LAK on r²SCAN geometries gives an O atom (bonded to 1 In, 1 Ga and 1 Zn; 3.97 Å from the defect) at an O vacancy (charge 0; the missing O was bonded to 3 In and 1 Ga; nearest metals In at 2.2 Å, Ga at 2.2 Å, In at 2.4 Å, In at 2.8 Å and In at 3.0 Å) in amorphous InGaZnO4 of low density (5.53 g/cm³) (remark: such values missed their lab check; a learned potential made the glass) a ¹⁷O C_Q of 4.23 MHz.